compound	space group	functional	remark	magnetic moment [μB/atom]
sodium niobate	#161	HSEsol	-	0.00
AlBrCa₂O₃	#129	r²SCAN	-	0.00
O₄PrScSr	#19	HSE06	4f moments left out	0.00
Cr₅Si	#164	GGA-PBEsol	-	0.00
Cd₇InNa₁₂	#8	r2SCAN+rVV10	-	0.00
ordered CdTe₀.₂₅S₀.₇₅	#215	r2SCAN+rVV10	-	0.00
AlAs₂K₂Na	#72	r2SCAN+rVV10	-	0.00
silicon monoselenide	#36	HSE06	-	0.00